{"formula": "Rh", "sg": "Fm-3m", "case": "S on Rh's site", "xc": "GGA-PBEsol", "remark": "this method missed its lab check", "formation energy relative to the unstrained crystal at -1.5% hydrostatic volume strain [meV]": 35, "formation energy relative to the unstrained crystal at +1.5% hydrostatic volume strain [meV]": -45, "change in defect formation energy at -2% biaxial strain in the (111) plane, most favorable orientation [meV]": -14, "change in defect formation energy at +2% biaxial strain in the (111) plane, most favorable orientation [meV]": -163, "change in defect formation energy at -1% strain under uniaxial stress along [100], most favorable orientation [meV]": -4, "change in defect formation energy at +1% strain under uniaxial stress along [100], most favorable orientation [meV]": -36}
{"formula": "wurtzite ZnO", "sg": "P63mc", "case": "Mn on Zn's site, in its lowest form at each charge", "xc": "HSE", "remark": "not checked against measurements", "formation enthalpy change ΔH_f of the defect (q = +2, E_F = E_VBM) at -1.5% hydrostatic volumetric strain [meV]": 75, "formation enthalpy change ΔH_f of the defect (q = +2, E_F = E_VBM) at +1.5% hydrostatic volumetric strain [meV]": -78, "ΔE_form (-2% biaxial strain, (001) plane, q = +2, E_F at VBM) [meV]": 211, "ΔE_form (+2% biaxial strain, (001) plane, q = +2, E_F at VBM) [meV]": -240, "E_form(ε = -1%) − E_form(ε = 0), uniaxial σ ∥ [100], q = +2, E_F = E_V, lowest-energy orientation [meV]": 45, "E_form(ε = +1%) − E_form(ε = 0), uniaxial σ ∥ [100], q = +2, E_F = E_V, lowest-energy orientation [meV]": -27}
{"formula": "α-quartz SiO2", "sg": "P3221", "case": "Hg on Si's site, in its lowest form at each charge", "xc": "HSE", "remark": "the supercell may bias an open shell's anisotropy; not checked against measurements", "formation enthalpy change ΔH_f of the defect (q = -1, E_F = E_VBM) at -1.5% hydrostatic volumetric strain [meV]": 71, "formation enthalpy change ΔH_f of the defect (q = -1, E_F = E_VBM) at +1.5% hydrostatic volumetric strain [meV]": -68, "ΔE_form (-2% biaxial strain, (001) plane, q = -1, E_F at VBM) [meV]": 218, "ΔE_form (+2% biaxial strain, (001) plane, q = -1, E_F at VBM) [meV]": -216, "E_form(ε = -1%) − E_form(ε = 0), uniaxial σ ∥ [100], q = -1, E_F = E_V, lowest-energy orientation [meV]": 28, "E_form(ε = +1%) − E_form(ε = 0), uniaxial σ ∥ [100], q = -1, E_F = E_V, lowest-energy orientation [meV]": -81}
{"formula": "4H-carborundum", "case": "vacancy on the carbon sublattice next to phosphorus incorporated on the silicon sublattice, ground-state structure at each charge state q", "xc": "HSE", "remark": "not checked against measurements", "formation enthalpy change ΔH_f of the defect (q = -1, E_F = E_VBM) at -1.5% hydrostatic volumetric strain [meV]": -58, "formation enthalpy change ΔH_f of the defect (q = -1, E_F = E_VBM) at +1.5% hydrostatic volumetric strain [meV]": 46, "ΔE_form (-2% biaxial strain, (001) plane, q = -1, E_F at VBM) [meV]": -420, "E_form(ε = -1%) − E_form(ε = 0), uniaxial σ ∥ [100], q = -1, E_F = E_V, lowest-energy orientation [meV]": -249, "E_form(ε = +1%) − E_form(ε = 0), uniaxial σ ∥ [100], q = -1, E_F = E_V, lowest-energy orientation [meV]": -130}
{"formula": "Ge (germanium)", "case": "substitutional tantalum, ground-state structure at each charge state q", "xc": "HSE", "ΔE^f (q = 0, hydrostatic, ΔV/V_0 = -1.5%) [meV]": 65, "ΔE^f (q = 0, hydrostatic, ΔV/V_0 = +1.5%) [meV]": -62, "ΔE_f at -2% biaxial strain in the (001) plane, lowest-energy defect orientation, q = 0 [meV]": 28, "ΔE_f at +2% biaxial strain in the (001) plane, lowest-energy defect orientation, q = 0 [meV]": -167, "formation enthalpy change of the defect in charge state 0 with uniaxial loading along [110] to -1% strain, preferred orientation [meV]": 8, "formation enthalpy change of the defect in charge state 0 with uniaxial loading along [110] to +1% strain, preferred orientation [meV]": -38}
{"formula": "Si (elemental silicon)", "case": "nickel interstitial next to substitutional nitrogen, ground-state structure at each charge state q", "xc": "HSE", "formation enthalpy change ΔH_f of the defect (q = +1, E_F = E_VBM) at -1.5% hydrostatic volumetric strain [meV]": -114, "formation enthalpy change ΔH_f of the defect (q = +1, E_F = E_VBM) at +1.5% hydrostatic volumetric strain [meV]": 108, "strain-induced change in formation energy of the defect in charge state +1 with the Fermi level at the valence band maximum, most favourable orientation, (001) biaxial strain of -2% [meV]": -163, "strain-induced change in formation energy of the defect in charge state +1 with the Fermi level at the valence band maximum, most favourable orientation, (001) biaxial strain of +2% [meV]": 280, "E_form(ε = -1%) − E_form(ε = 0), uniaxial σ ∥ [110], q = +1, E_F = E_V, lowest-energy orientation [meV]": -32, "E_form(ε = +1%) − E_form(ε = 0), uniaxial σ ∥ [110], q = +1, E_F = E_V, lowest-energy orientation [meV]": 16}
{"formula": "NiSi2", "sg": "Fm-3m", "case": "Al on Ni's site", "xc": "GGA-PBEsol", "remark": "not checked against measurements", "formation energy relative to the unstrained crystal at -1.5% hydrostatic volume strain [meV]": 190, "formation energy relative to the unstrained crystal at +1.5% hydrostatic volume strain [meV]": -187, "strain-induced change in formation energy, (001) biaxial strain of -2% [meV]": 259, "strain-induced change in formation energy, (001) biaxial strain of +2% [meV]": 16, "ΔE_f at -1% strain under uniaxial stress along [100] [meV]": 38, "ΔE_f at +1% strain under uniaxial stress along [100] [meV]": -6}
{"formula": "alpha-Al2O3", "sg": "R-3c", "case": "Ag on Al's site, in its lowest form at each charge", "xc": "HSE", "remark": "not checked against measurements", "formation enthalpy change ΔH_f of the defect (q = -2, E_F = E_VBM) at -1.5% hydrostatic volumetric strain [meV]": 366, "formation enthalpy change ΔH_f of the defect (q = -2, E_F = E_VBM) at +1.5% hydrostatic volumetric strain [meV]": -361, "ΔE_form (-2% biaxial strain, (001) plane, q = -2, E_F at VBM) [meV]": 788, "ΔE_form (+2% biaxial strain, (001) plane, q = -2, E_F at VBM) [meV]": -1201, "E_form(ε = -1%) − E_form(ε = 0), uniaxial σ ∥ [100], q = -2, E_F = E_V, lowest-energy orientation [meV]": 132, "E_form(ε = +1%) − E_form(ε = 0), uniaxial σ ∥ [100], q = -2, E_F = E_V, lowest-energy orientation [meV]": -217}
{"formula": "wurtzite AlN", "sg": "P63mc", "case": "As on N's site, in its lowest form at each charge", "xc": "HSE", "remark": "the spin is unsure; not checked against measurements", "formation enthalpy change ΔH_f of the defect (q = +2, E_F = E_VBM) at -1.5% hydrostatic volumetric strain [meV]": 319, "formation enthalpy change ΔH_f of the defect (q = +2, E_F = E_VBM) at +1.5% hydrostatic volumetric strain [meV]": -311, "ΔE_form (+2% biaxial strain, (001) plane, q = +2, E_F at VBM) [meV]": -398, "E_form(ε = -1%) − E_form(ε = 0), uniaxial σ ∥ [100], q = +2, E_F = E_V, lowest-energy orientation [meV]": 11, "E_form(ε = +1%) − E_form(ε = 0), uniaxial σ ∥ [100], q = +2, E_F = E_V, lowest-energy orientation [meV]": -107}
{"formula": "hexagonal La2O3", "sg": "P-3m1", "case": "F on O's site next to Si on La's site, in its lowest form at each charge", "xc": "HSE", "remark": "not checked against measurements", "ΔE^f (q = 0, hydrostatic, ΔV/V_0 = -1.5%) [meV]": 41, "ΔE^f (q = 0, hydrostatic, ΔV/V_0 = +1.5%) [meV]": -62, "change in defect formation energy at -2% biaxial strain in the (001) plane for charge state 0 [meV]": -93, "change in defect formation energy at +2% biaxial strain in the (001) plane for charge state 0 [meV]": -97, "formation enthalpy change of the defect in charge state 0 with uniaxial loading along [100] to -1% strain, preferred orientation [meV]": -17, "formation enthalpy change of the defect in charge state 0 with uniaxial loading along [100] to +1% strain, preferred orientation [meV]": -23}
{"formula": "monoclinic ZrO2", "sg": "P21/c", "case": "Re on Zr's site, in its lowest form at each charge", "xc": "HSE", "remark": "the supercell may bias an open shell's anisotropy; not checked against measurements", "formation enthalpy change ΔH_f of the defect (q = +1, E_F = E_VBM) at -1.5% hydrostatic volumetric strain [meV]": -112, "formation enthalpy change ΔH_f of the defect (q = +1, E_F = E_VBM) at +1.5% hydrostatic volumetric strain [meV]": 102, "ΔE_form (-2% biaxial strain, (001) plane, q = +1, E_F at VBM) [meV]": -297, "ΔE_form (+2% biaxial strain, (001) plane, q = +1, E_F at VBM) [meV]": 186, "ΔE^f (q = +1, E_F = E_v, σ ∥ [100], ε = -1%) [meV]": -54, "ΔE^f (q = +1, E_F = E_v, σ ∥ [100], ε = +1%) [meV]": 53}
{"formula": "B20 cobalt monosilicide", "sg": "P2_13", "case": "niobium incorporated on the cobalt sublattice", "xc": "GGA-PBEsol", "remark": "not checked against measurements", "formation energy relative to the unstrained crystal at -1.5% hydrostatic volume strain [meV]": 299, "formation energy relative to the unstrained crystal at +1.5% hydrostatic volume strain [meV]": -289, "strain-induced change in formation energy, (001) biaxial strain of -2% [meV]": 480, "strain-induced change in formation energy, (001) biaxial strain of +2% [meV]": -472, "ΔE_f at -1% strain under uniaxial stress along [100] [meV]": 84, "ΔE_f at +1% strain under uniaxial stress along [100] [meV]": -86}
{"formula": "InP (indium monophosphide)", "case": "phosphorus–indium divacancy, ground-state structure at each charge state q", "xc": "HSE", "formation enthalpy change ΔH_f of the defect (q = -2, E_F = E_VBM) at -1.5% hydrostatic volumetric strain [meV]": -217, "formation enthalpy change ΔH_f of the defect (q = -2, E_F = E_VBM) at +1.5% hydrostatic volumetric strain [meV]": 174, "strain-induced change in formation energy of the defect in charge state -2 with the Fermi level at the valence band maximum, most favourable orientation, (001) biaxial strain of -2% [meV]": -564, "strain-induced change in formation energy of the defect in charge state -2 with the Fermi level at the valence band maximum, most favourable orientation, (001) biaxial strain of +2% [meV]": -130, "E_form(ε = -1%) − E_form(ε = 0), uniaxial σ ∥ [110], q = -2, E_F = E_V, lowest-energy orientation [meV]": -239, "E_form(ε = +1%) − E_form(ε = 0), uniaxial σ ∥ [110], q = -2, E_F = E_V, lowest-energy orientation [meV]": -30}
{"formula": "monoclinic gallium sesquioxide", "case": "vacancy on the oxygen sublattice next to fluorine incorporated on the oxygen sublattice, ground-state structure at each charge state q", "xc": "HSE", "remark": "not checked against measurements", "formation enthalpy change ΔH_f of the defect (q = +1, E_F = E_VBM) at -1.5% hydrostatic volumetric strain [meV]": -34, "formation enthalpy change ΔH_f of the defect (q = +1, E_F = E_VBM) at +1.5% hydrostatic volumetric strain [meV]": 22, "ΔE_form (-2% biaxial strain, (001) plane, q = +1, E_F at VBM) [meV]": -197, "ΔE_form (+2% biaxial strain, (001) plane, q = +1, E_F at VBM) [meV]": 242, "ΔE^f (q = +1, E_F = E_v, σ ∥ [100], ε = -1%) [meV]": 31, "ΔE^f (q = +1, E_F = E_v, σ ∥ [100], ε = +1%) [meV]": -37}
{"formula": "beta-Si3N4", "sg": "P63/m", "case": "Ge on Si's site next to a vacancy of Si, in its lowest form at each charge", "xc": "HSE", "remark": "the supercell may bias an open shell's anisotropy; not checked against measurements", "formation enthalpy change ΔH_f of the defect (q = -1, E_F = E_VBM) at -1.5% hydrostatic volumetric strain [meV]": 45, "formation enthalpy change ΔH_f of the defect (q = -1, E_F = E_VBM) at +1.5% hydrostatic volumetric strain [meV]": -66, "ΔE_form (+2% biaxial strain, (001) plane, q = -1, E_F at VBM) [meV]": -108, "E_form(ε = -1%) − E_form(ε = 0), uniaxial σ ∥ [100], q = -1, E_F = E_V, lowest-energy orientation [meV]": -109, "E_form(ε = +1%) − E_form(ε = 0), uniaxial σ ∥ [100], q = -1, E_F = E_V, lowest-energy orientation [meV]": -63}
{"formula": "Ir (iridium)", "case": "substitutional tungsten", "xc": "GGA-PBEsol", "remark": "this method missed its lab check", "formation energy relative to the unstrained crystal at -1.5% hydrostatic volume strain [meV]": 48, "formation energy relative to the unstrained crystal at +1.5% hydrostatic volume strain [meV]": -47, "strain-induced change in formation energy, (111) biaxial strain of -2% [meV]": 103, "strain-induced change in formation energy, (111) biaxial strain of +2% [meV]": -89, "ΔE_f at -1% strain under uniaxial stress along [100] [meV]": 13, "ΔE_f at +1% strain under uniaxial stress along [100] [meV]": -14}
{"formula": "InGaZnO4 (indium gallium zinc oxide)", "sg": "P2/m", "case": "tin incorporated on the gallium sublattice next to lithium incorporated on the zinc sublattice, ordered-cation model, ground-state structure for each q", "xc": "HSE", "remark": "the pair may not be bound; the supercell may bias an open shell's anisotropy; not checked against measurements", "formation enthalpy change ΔH_f of the defect (q = +2, E_F = E_VBM) at -1.5% hydrostatic volumetric strain [meV]": 207, "formation enthalpy change ΔH_f of the defect (q = +2, E_F = E_VBM) at +1.5% hydrostatic volumetric strain [meV]": -210, "ΔE_form (-2% biaxial strain, (001) plane, q = +2, E_F at VBM) [meV]": -105, "ΔE^f (q = +2, E_F = E_v, σ ∥ [100], ε = -1%) [meV]": -1, "ΔE^f (q = +2, E_F = E_v, σ ∥ [100], ε = +1%) [meV]": -2}
{"formula": "monoclinic hafnium(IV) oxide", "sg": "P2_1/c", "case": "chromium incorporated on the hafnium sublattice, ground-state structure at each charge state q", "xc": "HSE", "remark": "the supercell may bias an open shell's anisotropy; not checked against measurements", "formation enthalpy change ΔH_f of the defect (q = -2, E_F = E_VBM) at -1.5% hydrostatic volumetric strain [meV]": 88, "formation enthalpy change ΔH_f of the defect (q = -2, E_F = E_VBM) at +1.5% hydrostatic volumetric strain [meV]": -74, "ΔE_form (-2% biaxial strain, (001) plane, q = -2, E_F at VBM) [meV]": 375, "ΔE_form (+2% biaxial strain, (001) plane, q = -2, E_F at VBM) [meV]": -295, "ΔE^f (q = -2, E_F = E_v, σ ∥ [100], ε = -1%) [meV]": 83, "ΔE^f (q = -2, E_F = E_v, σ ∥ [100], ε = +1%) [meV]": -89}
{"formula": "cubic calcium difluoride", "case": "fluorine–calcium divacancy, ground-state structure at each charge state q", "xc": "HSE", "remark": "the supercell may bias an open shell's anisotropy; not checked against measurements", "ΔE^f (q = 0, hydrostatic, ΔV/V_0 = -1.5%) [meV]": 38, "ΔE^f (q = 0, hydrostatic, ΔV/V_0 = +1.5%) [meV]": -54, "ΔE_f at -2% biaxial strain in the (001) plane, lowest-energy defect orientation, q = 0 [meV]": -30, "ΔE_f at +2% biaxial strain in the (001) plane, lowest-energy defect orientation, q = 0 [meV]": -246, "formation enthalpy change of the defect in charge state 0 with uniaxial loading along [110] to -1% strain, preferred orientation [meV]": -10, "formation enthalpy change of the defect in charge state 0 with uniaxial loading along [110] to +1% strain, preferred orientation [meV]": -42}
{"formula": "cubic diamond (carbon)", "case": "hydrogen interstitial next to substitutional aluminum, ground-state structure at each charge state q", "xc": "HSE", "remark": "the pair may not be bound", "formation enthalpy change ΔH_f of the defect (q = -1, E_F = E_VBM) at -1.5% hydrostatic volumetric strain [meV]": 665, "formation enthalpy change ΔH_f of the defect (q = -1, E_F = E_VBM) at +1.5% hydrostatic volumetric strain [meV]": -652, "strain-induced change in formation energy of the defect in charge state -1 with the Fermi level at the valence band maximum, most favourable orientation, (001) biaxial strain of -2% [meV]": 1203, "strain-induced change in formation energy of the defect in charge state -1 with the Fermi level at the valence band maximum, most favourable orientation, (001) biaxial strain of +2% [meV]": -1892, "E_form(ε = -1%) − E_form(ε = 0), uniaxial σ ∥ [110], q = -1, E_F = E_V, lowest-energy orientation [meV]": 235, "E_form(ε = +1%) − E_form(ε = 0), uniaxial σ ∥ [110], q = -1, E_F = E_V, lowest-energy orientation [meV]": -585}
{"formula": "cubic zinc monosulfide", "case": "germanium incorporated on the zinc sublattice, ground-state structure at each charge state q", "xc": "HSE", "remark": "not checked against measurements", "ΔE^f (q = 0, hydrostatic, ΔV/V_0 = -1.5%) [meV]": 102, "ΔE^f (q = 0, hydrostatic, ΔV/V_0 = +1.5%) [meV]": -99, "change in defect formation energy at -2% biaxial strain in the (001) plane for charge state 0 [meV]": 101, "change in defect formation energy at +2% biaxial strain in the (001) plane for charge state 0 [meV]": -119, "ΔE^f (q = 0, σ ∥ [110], ε = -1%) [meV]": 22, "ΔE^f (q = 0, σ ∥ [110], ε = +1%) [meV]": -36}
{"formula": "GaP (gallium monophosphide)", "case": "vacancy on the phosphorus sublattice next to nitrogen incorporated on the phosphorus sublattice, ground-state structure at each charge state q", "xc": "HSE", "remark": "not checked against measurements", "formation enthalpy change ΔH_f of the defect (q = +1, E_F = E_VBM) at -1.5% hydrostatic volumetric strain [meV]": -239, "formation enthalpy change ΔH_f of the defect (q = +1, E_F = E_VBM) at +1.5% hydrostatic volumetric strain [meV]": 216, "strain-induced change in formation energy of the defect in charge state +1 with the Fermi level at the valence band maximum, most favourable orientation, (001) biaxial strain of -2% [meV]": -453, "strain-induced change in formation energy of the defect in charge state +1 with the Fermi level at the valence band maximum, most favourable orientation, (001) biaxial strain of +2% [meV]": 309, "E_form(ε = -1%) − E_form(ε = 0), uniaxial σ ∥ [110], q = +1, E_F = E_V, lowest-energy orientation [meV]": -113, "E_form(ε = +1%) − E_form(ε = 0), uniaxial σ ∥ [110], q = +1, E_F = E_V, lowest-energy orientation [meV]": 54}
{"formula": "AlAs (aluminium arsenide)", "case": "arsenic-on-aluminum antisite, ground-state structure at each charge state q", "xc": "HSE", "remark": "not checked against measurements", "formation enthalpy change ΔH_f of the defect (q = +1, E_F = E_VBM) at -1.5% hydrostatic volumetric strain [meV]": 39, "formation enthalpy change ΔH_f of the defect (q = +1, E_F = E_VBM) at +1.5% hydrostatic volumetric strain [meV]": -37, "ΔE_form (-2% biaxial strain, (001) plane, q = +1, E_F at VBM) [meV]": 119, "ΔE_form (+2% biaxial strain, (001) plane, q = +1, E_F at VBM) [meV]": 66, "ΔE^f (q = +1, E_F = E_v, σ ∥ [110], ε = -1%) [meV]": 71, "ΔE^f (q = +1, E_F = E_v, σ ∥ [110], ε = +1%) [meV]": 14}
{"formula": "GaN (gallium mononitride)", "case": "titanium interstitial, ground-state structure at each charge state q", "xc": "HSE", "remark": "not checked against measurements", "formation enthalpy change ΔH_f of the defect (q = +3, E_F = E_VBM) at -1.5% hydrostatic volumetric strain [meV]": 303, "formation enthalpy change ΔH_f of the defect (q = +3, E_F = E_VBM) at +1.5% hydrostatic volumetric strain [meV]": -294, "ΔE_form (-2% biaxial strain, (001) plane, q = +3, E_F at VBM) [meV]": 853, "ΔE_form (+2% biaxial strain, (001) plane, q = +3, E_F at VBM) [meV]": -396, "E_form(ε = -1%) − E_form(ε = 0), uniaxial σ ∥ [100], q = +3, E_F = E_V, lowest-energy orientation [meV]": 253, "E_form(ε = +1%) − E_form(ε = 0), uniaxial σ ∥ [100], q = +3, E_F = E_V, lowest-energy orientation [meV]": -34}